Calculated properties

Ti2ZrAl6 (space group P6/mmm); HSE06; DOS within ~0.2 eV of E_F: 0.512 states/eV per atom
TaTiC (space group P31m); r2SCAN+SOC; DOS within ~0.2 eV of E_F: 0.656 states/eV per atom
YIr2Sn (space group I4/mmm); r2SCAN; DOS within ~0.2 eV of E_F: 0.220 states/eV per atom; average Fermi velocity: 9.059 10⁵ m/s
ScAuGe (space group P63mc); MS-PBEl; DOS within ~0.2 eV of E_F: 0.300 states/eV per atom
Zr2Co2Ag (space group Immm), ε_biax = +1.5% in the (001) plane; r2SCAN; DOS within ~0.2 eV of E_F: 0.560 states/eV per atom; spin polarization around the Fermi energy: -3.09 %; largest local spin magnetic moment μ_spin: 0.965 μB; E_strain: 4.898 meV atom⁻¹; mean biaxial stress (tension positive): 3.058 GPa
V4GaGe (space group P4/mmm), +2% biaxial strain in the (001) plane, other dimensions held; PBEsol; DOS within ~0.2 eV of E_F: 0.814 states/eV per atom; E_strain: 13.76 meV atom⁻¹; mean biaxial stress (tension positive): 7.780 GPa
D022 tantalum trialuminide, ε_biax = +1% in the (001) plane; SCAN; DOS within ~0.2 eV of E_F: 0.155 states/eV per atom; average Fermi velocity: 3.288 10⁵ m/s; E_strain: 3.271 meV atom⁻¹; mean biaxial stress (tension positive): 3.213 GPa
Ti4AuAsC2 (space group P-6m2); OFR2; DOS within ~0.2 eV of E_F: 0.707 states/eV per atom